Computed values

diamond cubic Si [Fd-3m], Sn on Si's site next to interstitial N, charge 0, spin 1/2, about Cs symmetry, nucleus: Si with 1 N at 1.76 Å, 3 Si at 2.32 to 2.65 Å and 1 Sn at 2.63 Å, 2.65 Å from the atom with the most spin / PBEsol on HSE06 geometries (remark: sensitive to the k-mesh; the isotropic part lacks core polarization) / isotropic ²⁹Si hyperfine coupling a: -33.5 MHz / axial ²⁹Si hyperfine coupling b (A∥ = a + 2b): -2.01 MHz
zinc-blende Si₀.₅Ge₀.₅ [No. 216], Si vacancy, an ordered alloy, charge -2, spin 1, about C3v symmetry, nucleus: Si with 4 Ge at 2.40 to 2.44 Å, 2.44 Å from the atom with the most spin, mean of 6 alike / PBEsol on HSE06 geometries (remark: the ground state is unsure; the isotropic part lacks core polarization) / isotropic ²⁹Si hyperfine coupling a: -11.8 MHz / axial ²⁹Si hyperfine coupling b (A∥ = a + 2b): -2.68 MHz
β-silicon nitride, substitutional Fe on the Si site, charge -2, spin 2, about Cs symmetry, nucleus: Si with 4 N at 1.66 to 1.76 Å, 3.14 Å from the atom with the most spin, mean of 2 alike / DD-PBE0 on HSE06 geometries (remark: the isotropic part lacks core polarization) / isotropic ²⁹Si hyperfine coupling a: -3.66 MHz / axial ²⁹Si hyperfine coupling b (A∥ = a + 2b): -0.48 MHz
α-quartz silica, F–As complex (Fᵢ–As_Si), charge -1, spin 1/2, about C1 symmetry, nucleus: Si with 4 O at 1.60 to 1.63 Å, 3.07 Å from the atom with the most spin / r²SCAN on HSE06 geometries (remark: this charge is never the stable one; the isotropic part lacks core polarization) / isotropic ²⁹Si hyperfine coupling a: -7.86 MHz / axial ²⁹Si hyperfine coupling b (A∥ = a + 2b): -1.82 MHz
4H-silicon carbide [No. 186], Si self-interstitial, 4H polytype, charge -1, spin 1/2, about C1 symmetry, nucleus: Si with 4 C at 1.88 to 1.92 Å, 2.91 Å from the atom with the most spin / r²SCAN on HSE06 geometries (remark: this charge is never the stable one; the isotropic part lacks core polarization) / isotropic ²⁹Si hyperfine coupling a: -2.47 MHz / axial ²⁹Si hyperfine coupling b (A∥ = a + 2b): -1.05 MHz
disilicon dinitride oxide [No. 36], N vacancy, charge +2, spin 1/2, about C1 symmetry, nucleus: Si with 1 O at 1.62 Å and 3 N at 1.71 to 1.75 Å, 2.91 Å from the atom with the most spin / DD-PBE0 on HSE06 geometries (remark: this charge is never the stable one; the isotropic part lacks core polarization) / isotropic ²⁹Si hyperfine coupling a: -12.8 MHz / axial ²⁹Si hyperfine coupling b (A∥ = a + 2b): -1.30 MHz